At the DFT-HSE06 level, a Li_i⁰ center in Ag2TcI6 [R-3, No. 148] (supercell size: 36 atoms) shows a DOS near EF (about ±0.4 eV) of 0.568 states/eV per atom. At the DFT-r2SCAN level, a V_Ba⁰ center in Ba2Pd6GeAs [R-3m, No. 166] (supercell size: 30 atoms) (remark: doubtful) shows a DOS near EF (about ±0.4 eV) of 0.327 states/eV per atom. At the LAK level, a Sc_Al center (site 1 of 2) in D022 VAl3 (1 out of 27) (remark: doubtful: the average over energy may be far from the value at the Fermi level itself, and can even change the other way) shows a DOS near EF (about ±0.4 eV) of 0.287 states/eV per atom. According to DFT-r2SCAN, a Pd_Ni center (next to 8 Ni and 4 Pt) in PtNi2 [C2/m, No. 12] (1 out of 24) has a DOS near EF (about ±0.4 eV) of 1.071 states/eV per atom, a spin polarization ratio near the Fermi energy of -68.35 %, a total spin moment ms of the cell of 24.6 μ_B and a largest single-site spin moment (m_max) of 0.938 μ_B.